First-principles data

Cl6Dy4O3 in P-31m, temperature: 300, mass of: Cl, mass: 4.0 by Boltzmann equation in r2SCAN+rVV10, with Cl's mass set to 4 -> Tr(κph)/3 at T = 300 K from the phonon Boltzmann equation at the r2SCAN level, with one atomic species assigned a different mass 8.15 W/(m K), largest principal value of the r2SCAN BTE lattice thermal conductivity tensor at 300 K with the mass of one element artificially altered 11.83 W/(m K), lattice thermal conductivity along the least conductive direction at 300 K (BTE, r2SCAN, one element's atomic mass modified) 0.78 W/(m K), r2SCAN-BTE phonon thermal conductivity anisotropy factor (highest/lowest direction) at 300 K after changing the atomic mass of one element 15.09, r2SCAN BTE isotope-pure κph at T = 300 K, averaged over directions, with one element assigned a different mass 8.24 W/(m K), mean relative phonon linewidth at 300 K (BTE, r2SCAN, one element's mass changed) 1.8 %
LuAlF6 in R-3 by r2SCAN meta-GGA -> ion-clamped dielectric constant 2.08
BLiO4Zn2 in Pmc21 by G0W0 from r2SCAN -> minimum direct band gap Eg (G0W0 on r2SCAN) 5.87 eV, ΔEg (direct minus fundamental, G0W0 from r²SCAN) 0.18 eV
O4RbVZn in P31c by r2SCAN meta-GGA -> theoretical density 3.67 g/cm3, energy above the convex hull of competing phases -25 meV atom⁻¹, E_coh per atom 4.92 eV/atom
Th2Be3Ge in P-6m2 by r2SCAN meta-GGA (remark: the magnetic order is undecided) -> maximum atomic magnetic moment μ_max 0.08 Bohr magnetons, magnetization 0.07 T, magnitude of the spin polarisation of the Fermi-level density of states 9 %
γ′-GaSe in R-3m by DD-RSH-CAM with spin-orbit coupling -> offset of the lowest direct gap above the band gap calculated with DD-RSH-CAM 0.00 eV
CaSnI4 in Pmm2 by HSE06+D3 -> E_f -1.1 eV/atom
I-Cu2WS4 in I-42m by r2SCAN meta-GGA -> bulk modulus B 44 GPa
AlPd in P213 by r2SCAN, for the best-conducting or the mean polarisation (remark: above a zero of ε1 at 0.62 eV that is too damped to count) -> ħω_p of the lowest plasmon (most conductive polarisation or polarisation average) 18.89 eV
KSc3Bi2Te2 in R-3m by DFT (PBEsol) -> atomic volume 29 Å³ per atom
KLiO in P63/mmc by r2SCAN+rVV10 -> net magnetization 0.0 μB/atom
Mo4TaTi2 in R-3m by r2SCAN meta-GGA -> atomic volume 16 Å³ per atom